[DD-RSH-CAM] GaP, K_Ga defect: distance between K and its nearest neighbor P in the 0 charge state = 2.78 Å, K off-site displacement, q = 0 = 1.21 Å, distance between K and its nearest neighbor P in the -1 charge state = 2.70 Å, K off-site displacement, q = -1 = 1.05 Å, distance between K and its nearest neighbor P in the -2 charge state = 2.71 Å, K off-site displacement, q = -2 = 0.98 Å
[optB88-vdW on rev-vdW-DF2 geometries] adsorbate-free rutile-type TiO₂(110), ordered monolayer of the thiol C11H22S (R-SH → RS* + H*, R = undec-10-enyl, H* on a surface anion), 5.23 molecules per square nanometre, with 2 in the computational cell (remark: this kind of calculation missed its lab check; sensitive to the slab's thickness; such changes were mostly too negative; not every molecule is bonded to the surface; protons moved, so the layer isn't quite the equation's product): change in work function after coating, taken as the vacuum-level step with band bending neglected = -0.60 eV
[binary-encounter-Bethe (BEB) theory on G0W0 levels//ωB97X-D3(BJ)] gaseous NbOF2, name: difluorooxoniobium (remark: not checked against measurements): total cross section for ionization by electron impact at 10 eV = 0.0628 Å², total cross section for ionization by electron impact at 12 eV = 0.211 Å², total cross section for ionization by electron impact at 15 eV = 0.668 Å², total cross section for ionization by electron impact at 20 eV = 2.19 Å², total cross section for ionization by electron impact at 30 eV = 4.59 Å², total cross section for ionization by electron impact at 50 eV = 6.94 Å²
[r2SCAN+rVV10] Al at the coincidence interface of Rh(111) with two sheets of graphene, one solute atom per 0.81 nm², matched at 13:16 surface cells, rotated by 13.9°, graphene strained by -1.6% and -1.6% (remark: not checked against measurements; an idealized interface, with no sites tried inside the graphene): E_seg,min (from a bulk Rh substitutional site, negative if bound) = -0.33 eV
[PBEsol] alpha-quartz GeO2 (space group P3121), Pd migration by the interstitial mechanism, path: the lowest for long-range travel along one line, charge +2 (remark: not checked against measurements): migration energy barrier = 0.83 eV
[r2SCAN-D4//rev-vdW-DF2] sublimation Nb2(C3H9NSi)2(NMe2)6(s) → Nb2(C3H9NSi)2(NMe2)6(g) (C3H9NSi has SMILES C[Si](C)(C)[N-2]), hypothetical molecular crystal isostructural with its tantalum counterpart, space group P-1, 6 formula units per primitive cell (remark: the same calculation in rev-vdW-DF2 missed its lab check on differences between like compounds): electronic sublimation energy (no vibrational corrections) = 121.1 kJ mol⁻¹, subl. enthalpy (298 K, ΔE_static − 2RT approximation) = 116.1 kJ mol⁻¹, change in D4 dispersion energy on sublimation (static, gas minus crystal) = 88.6 kJ mol⁻¹
[HSE06 on r2SCAN geometries] non-crystalline In-Ga oxide of metal composition In:Ga = 1:2, O atom (bonded to 2 In and 1 Ga; 3.69 Å from the defect) at interstitial H (charge -1; as a hydroxyl; nearest metals Ga at 2.3 Å, Ga at 2.5 Å, Ga at 2.5 Å, Ga at 2.6 Å and In at 3.0 Å) (remark: such values missed their lab check; a learned potential made the glass; metals trap two of the electrons, and in HSE06 such forms are almost never as stable as charge +1; includes a lasting rearrangement of the glass): ¹⁷O NMR quadrupolar coupling parameter C_Q = 5.41 MHz
[HSE06 on r2SCAN geometries] amorphous phase of In-Ga-Zn-O with 1:3:6 cation stoichiometry, O atom (bonded to 4 Zn; 3.44 Å from the defect) at an O vacancy (charge 0; the missing O was bonded to 1 Ga and 3 Zn; nearest metals Ga at 1.6 Å, Zn at 1.7 Å, Zn at 1.8 Å, Zn at 2.7 Å and Zn at 3.0 Å) (remark: such values missed their lab check; a learned potential made the glass): ¹⁷O NMR quadrupolar coupling parameter C_Q = -1.37 MHz
[r2SCAN] baddeleyite-type HfO₂, Ca_Hf–Zr_Hf pair, charge -2, atom: Ca with 7 O at 2.20 to 2.40 Å, part of the defect: ground-state q_Bader(Ca) = 1.56 e
[LAK ΔSCF on r2SCAN geometries] non-crystalline In-Zn oxide of metal composition In:Zn = 5:1, Zn atom (neighbours O at 1.98, 1.98 and 2.05 Å; H at 1.63 Å; nearest metal In at 3.16 Å; 1.63 Å from the defect) at an O vacancy holding two H (charge +2; as one H on metal and a hydroxyl; the missing O was bonded to 2 In and 1 Zn; nearest metals Zn at 1.9 Å, In at 2.3 Å, In at 2.5 Å, Zn at 2.7 Å and In at 3.4 Å) (remark: not checked against measurements; a learned potential made the glass; without the cell's charged background, about 0.2 eV higher per unit of positive charge): ΔEB(Zn 2p) with respect to the pristine-film Zn average = 0.37 eV
[HSE06] AlN, Mg_Al–V_Al pair, charge -1, spin 3/2, about Cs symmetry, nucleus: Al with 4 N at 1.87 to 1.89 Å, 3.74 Å from the atom with the most spin, mean of 2 alike (remark: the isotropic part lacks core polarization): principal ²⁷Al hyperfine coupling of smallest magnitude = -8.14 MHz, intermediate-magnitude principal value of the ²⁷Al hyperfine tensor = -9.14 MHz, largest-magnitude principal component of A(²⁷Al) = -9.30 MHz
[r2SCAN with semicore states] amorphous phase of In-Ga-Zn-O with 2:1:1 cation stoichiometry, O atom (bonded to 2 In, 1 Ga and 1 Zn at 1.89 to 2.43 Å), undefected host, quenched structure no. 8 (remark: such values missed their lab check; a learned potential made the glass): ¹⁷O NMR quadrupolar coupling parameter C_Q = -2.91 MHz
[ωB97M-V/SMD//B3LYP-D4] H₃PO₄-induced splitting of ScCl₂(H₂O)-NHSc(OH)₂(H₂O) (ScN model cluster) at its Sc–N bond under aqueous conditions, 3 additional explicit H₂O, etchant at 1 mol L⁻¹, path starting with binding of the new group at the metal center (remark: this method missed its lab check; includes the metal's uptake of water; the metal may hold too few waters; forms with a further bridge, which can be much lower, were left out): ΔEel(separated reactants → reactant complex) = -211.2 kJ mol⁻¹, ΔE‡_el (separated reactants → TS1, Sc-O bond formation) = -180.3 kJ mol⁻¹, electronic energy of the pre-cleavage intermediate bearing a new non-water ligand on the metal, referenced to the free reactants = -249.8 kJ mol⁻¹, electronic energy of the post-reactive complex measured from the reactants at infinite separation = -295.0 kJ mol⁻¹
[r2SCAN+rVV10] (101)-oriented alpha-cristobalite SiO₂ with 4.9 Q3 Si-OH surface sites per nm², band of the bend of OH bonded to Al and Si (one mode per cell) at the reacting site before the step Al-O-H* + Hf(NMe2)4 → Al-O-Hf(NMe2)3* + HNMe2 (earlier: AlMe3 monomer binds at O-H and loses Me as CH4, then H2O replaces the grafted group's Me with OH, releasing CH4 (twice)), in-plane cell area of 1.6 nm²: contrib. of named motion to band = 67 %
[r2SCAN] In₂O₃:Mn (Ia-3, [Mn] = 9.5×10²⁰ cm⁻³, 3.12% of In sites), ordered array of neutral impurities, 6 nearest-neighbor O, pure host's r2SCAN lattice, local symmetry 2, spin-orbit coupling neglected (remark: not checked against measurements; another form is close in energy, and other methods may prefer it): calculated mean energy of the lowest majority-channel dopant-induced gap band relative to the valence-band maximum = 0.15 eV, calculated bottom of the lowest majority-spin impurity band in the gap, above the valence band edge = 0.11 eV, calculated top of the lowest impurity band in the majority-spin channel in the band gap, measured from the valence band maximum = 0.21 eV, filling of the lowest majority-spin dopant-induced band inside the gap = 100 %, localisation on the Mn atom of the lowest majority-spin in-gap impurity band = 35 %, share on Mn's neighbours of the lowest majority-spin impurity band in the gap = 31 %
[r2SCAN + T-matrix] GaSb, Er_Ga defect, neutral, Er relaxed off-center, resembling a vacancy-interstitial pair (remark: not checked against measurements): lowest resonance frequency in phonon scattering from the phase shifts, including broad resonances = 1.1 THz
[PW6B95-D3(BJ)//ωB97X-D3(BJ)] gas-phase oxidative addition Ru(acac)2(CO) + HI → RuH(acac)2I(CO), acac: acetylacetonate (remark: the same calculation in ωB97M-V missed its lab check on activation energies): singlet TS enthalpy at 298 K with respect to the isolated reactants (step 2 of 2) = 20.4 kJ mol⁻¹
[RPBE//rev-vdW-DF2] the reaction NO* → N* + O* on Al/Cu-terminated θ-CuAl2(101) (remark: not checked against measurements; the surface itself rearranges): energy of reaction with all species adsorbed separately = -2.84 eV
[r2SCAN] Ni at the coincidence interface of Ru(0001) with Ta-terminated WC-type TaN(0001), one solute atom per 1.01 nm², matched at 16:13 surface cells, rotated by 13.9°, TaN strained by 2.2% and 2.2% (remark: not checked against measurements; an idealized interface, with no sites tried inside the TaN; the host has moments that may be an artifact; the conductor would break within itself first): E_seg,FS (solute, bulk Ru substitutional site to Ru fracture surface, negative if bound) = -0.41 eV
[rev-vdW-DF2] OH-terminated monoclinic ZrO₂(-111) (4.5 bridging OH nm⁻²), band of the bend of OH bonded to Hf and Zr (the higher in wavenumber of 2 such; one mode per cell) at the reacting site after the step O-H* + HfCl4 → O-HfCl3* + HCl, in-plane cell area of 1.3 nm² (remark: such values missed their lab check in r2SCAN+rVV10; the product may have lower forms): harmonic wavenumber = 754 cm-1
[rev-vdW-DF2] surface reaction PF(ads) → F(ads) + P(ads) on Pt(111) (remark: this method missed its lab check): forward activation barrier from the adsorbed reactant = 1.34 eV
[r2SCAN molecular dynamics] CH₃-terminated Si(111), one impact of a neutral 50 eV Ar atom, normal impact, aimed 0.1 Å from the top Si atom, perpendicular distances of the path 0.96 Å to H 2.3 Å above the top and 0.99 Å to H 2.3 Å above the top, slab temperature 0 K, depth zero at the host's highest atom, positive into the slab, negative above (remark: one trajectory, not a mean): ΔE_pot(t = 0.8 fs) = -0.01 eV, ΔE_pot(t = 5 fs) = 0.25 eV, ΔE_pot(t = 9.2 fs) = 2.59 eV, ΔE_pot(t = 13.7 fs) = 11.21 eV, ΔE_pot(t = 14.7 fs) = 12.92 eV, ΔE_pot(t = 19.7 fs) = 19.21 eV
[harmonic transition-state theory on optB88-vdW//rev-vdW-DF2] *AlCl₂ + *NiCl₂ → *AlCl₃ + *NiCl on Al-terminated Ni₂Al₃(10-11) (remark: the same calculation in rev-vdW-DF2 missed its lab check on barriers; the path may rise further; only an estimate, as no saddle converged): log10 of the forward rate coefficient in s⁻¹ per surface site at 200 °C, for unit coverages of the reactants = 6.8, log10 of the forward rate coefficient in s⁻¹ per surface site at 300 °C, for unit coverages of the reactants = 7.8, log10 of the forward rate coefficient in s⁻¹ per surface site at 400 °C, for unit coverages of the reactants = 8.4, log10(k_rev/s⁻¹) at 300 °C, per site at unit coverages = 5.1
[harmonic transition-state theory on optB88-vdW//rev-vdW-DF2] reaction Ru(Me-amd)2(CO)2* → Ru(Me-amd)(CO)2* + Me-amd* on Ru(10-15) precovered with 1.8 Me-amd per nm², 1.69 nm² cell, Me-amd: N,N'-dimethylacetamidinate (remark: the same calculation in rev-vdW-DF2 missed its lab check on clean surfaces' barriers; the barrier may be far too high, as the path may not begin at the reactant's lowest pose; may be too fast, as any rise to the separated fragments isn't counted): base-10 logarithm of the forward reaction rate constant in s⁻¹ at 200 °C = 10.1, base-10 logarithm of the forward reaction rate constant in s⁻¹ at 300 °C = 10.8, base-10 logarithm of the forward reaction rate constant in s⁻¹ at 400 °C = 11.3, log10 of the reactive sticking probability at 300 °C, assuming no blocking by the layer = 0.0
[TASK on r2SCAN geometries] Nb_Ga-doped α-Ga₂O₃ (R-3c) at 3.12% Ga-site occupancy (1.3×10^21 cm^-3), neutral dopants in a periodic supercell, undoped r2SCAN lattice parameters, without SOC (remark: not checked against measurements): energy shift of the top of the valence band on doping, with the cores of the host atoms lined up = -0.033 eV, unfolded weight at the valence band edge Ev = 97 %, Nb-projected weight of the valence-band edge = 0.1 %, Ev(minority spin) − Ev(majority spin) = 0.004 eV, host-core-aligned shift of the conduction band minimum (CBM) with doping = 0.102 eV, conduction-band-edge spectral weight after doping = 96 %
[r2SCAN+rVV10] short-circuited capacitor of (001)-oriented monoclinic ZrO₂ (space group P21/c) with (110)-oriented iridium electrodes, 8 cation planes thick, polar-phase lattice imposed, twofold axis a aligned with the polar phase's long axis, fcc iridium strained to the film, atomically sharp single-domain model (remark: the same calculation in HSE06 missed its lab check): (φn,top + φn,bottom)/2 = 1.42 eV, (Φp,top + Φp,bottom)/2 = 2.77 eV
[LAK on r2SCAN geometries] non-crystalline In-Zn oxide of metal composition In:Zn = 2:1, In atom (with a share of the trapped electrons; neighbours O at 2.07, 2.40, 2.41 and 2.46 Å; nearest metal In at 3.00 Å; 1.59 Å from the defect) at an O vacancy (charge 0; the missing O was bonded to 3 In and 1 Zn; nearest metals In at 1.6 Å, In at 2.1 Å, In at 2.4 Å, Zn at 2.7 Å and In at 3.7 Å) (remark: such values missed their lab check, which had only other elements; a learned potential made the glass; it may ionize in a larger cell): ¹¹⁵In NQCC (C_Q) = -435 MHz, quadrupole asymmetry parameter η = 0.11
[r2SCAN+rVV10//rev-vdW-DF2] SiHCl₂* on NiSi₂(111) (Si-terminated) with 15.6 Ni per nm² pre-adsorbed, in-plane cell area 1.15 nm² (remark: the same calculation in rev-vdW-DF2 missed its lab check on clean surfaces): formation energy referenced to gas-phase HCl, SiH₄ and H₂ = -3.87 eV, weakening of adsorption relative to the clean surface (positive if weaker) = -1.30 eV
[r2SCAN] non-crystalline Ga-Zn oxide of metal composition Ga:Zn = 1:2, Zn atom (with a share of the trapped electrons; neighbours O at 1.96, 2.04 and 2.10 Å; nearest metal Ga at 2.44 Å; 3.69 Å from the defect) at interstitial H (charge -1; as a hydroxyl; nearest metals Ga at 2.4 Å, Zn at 2.5 Å, Zn at 2.5 Å, Zn at 2.7 Å and Zn at 2.7 Å) (remark: such values missed their lab check; a learned potential made the glass; metals trap two of the electrons, and in HSE06 such forms are almost never as stable as charge +1; includes a lasting rearrangement of the glass): electric quadrupole interaction constant C_Q(⁶⁷Zn) = -18.1 MHz, quadrupole asymmetry parameter η = 0.18
[LAK on r2SCAN geometries] amorphous In-Zn oxide (In:Zn = 1:5), In atom (bonded to 5 O at 2.13 to 2.18 Å), defect-free, quenched sample 4 (remark: such values missed their lab check, which had only other elements; a learned potential made the glass): ¹¹⁵In NQCC (C_Q) = 156 MHz
[r2SCAN molecular dynamics] WSe2, recoiling W atom, 2H polytype, bonded to 6 Se, 150-atom cell at 0 K, at r2SCAN+rVV10's lattice, kicked along [-1 0.5 0.5 0.29], 24° from pointing at a bonded neighbour, on a line that passes 1.0 Å from the Se atom 2.3 Å ahead, one trajectory after a recoil of 35.7 eV: PE at 8.6 fs, referenced to the perfect lattice = 3.38 eV, PE at 12.52 fs, referenced to the perfect lattice = 7.08 eV, PE at 19.11 fs, referenced to the perfect lattice = 11.68 eV, PE at 28.5 fs, referenced to the perfect lattice = 8.82 eV, PE at 41.65 fs, referenced to the perfect lattice = 11.00 eV, PE at 63.11 fs, referenced to the perfect lattice = 17.35 eV
[rev-vdW-DF2] Mo(110) with 0.5 ML O in threefold hollows, (2×1), band of the symmetric C-H stretch of CH3 bonded to N (one mode per cell) at the reacting site after the step SiMe3(NMe2) → SiMe3* + NMe2*, in-plane cell area of 1.1 nm² (remark: such values missed their lab check in r2SCAN+rVV10; the product may have lower forms): harmonic wavenumber = 2897 cm-1